Compound  Space group  System  Theory  Remark  Formation energy E_f [eV]
Ga3InSe3S  P3m1, #156  neutral missing selenium atom (site 1 of 3), 32-atom cell, chemical potentials of the pure elements  rVV10  doubtful: it includes the strain energy of another functional's geometry  2.56
Pt5La  P6/mmm, #191  neutral boron in an interstitial position, supercell size: 36 atoms, chemical potential limit: La-rich  PET-OMAD-S (machine-learned potential)  -  0.30
VW3S8  Pmm2, #25  neutral vanadium antisite on the tungsten site (site 2 of 3), 24-atom cell, chemical potentials of the pure elements  PET-MAD-S 1.6 (machine-learned potential)  doubtful: it includes the strain energy of another functional's geometry  -0.46
BiSb3Se3Te3  P1  neutral Sb vacancy (next to 4 Se and 2 Te), 30-atom cell, from the pure elements  LDA  doubtful  1.52
LiAuO  Cmme  neutral Li vacancy, 24-atom cell, from the pure elements  PBEsol  -  3.22
AlGa2PAs2  P3m1, #156  neutral aluminum antisite on the arsenic site (next to 3 Al and 1 Ga), 24-atom cell, chemical potentials of the pure elements  PBE  doubtful  2.89
Sn2Na  C2/m, #12  neutral missing tin atom (site 5 of 5), supercell size: 24 atoms, chemical potential limit: Na-rich  PBEsol  -  0.95
Mg6O5S  P2/m, #10  neutral missing oxygen atom (site 2 of 3), 24-atom cell, chemical potentials of the pure elements  rVV10  doubtful: it includes the strain energy of another functional's geometry  7.04
Ag3IBr2  P-3m1, #164  neutral missing silver atom (next to 6 Br), 24-atom cell, chemical potentials of the pure elements  PBE  -  0.23
AlGaTi2  Cmmm, #65  neutral missing gallium atom, 32-atom cell, chemical potentials of the pure elements  r²SCAN  doubtful: it includes the strain energy of another functional's geometry  2.94
AlSc3YN5  R3m, #160  neutral missing nitrogen atom (site 3 of 5), 30-atom cell, chemical potentials of the pure elements  SevenNet-0+D3(BJ) (machine-learned potential)  -  3.04
Ga2AlAs3  I-4m2, #119  neutral missing gallium atom, 54-atom cell, chemical potentials of the pure elements  RPBE  doubtful: it includes the strain energy of another functional's geometry  3.00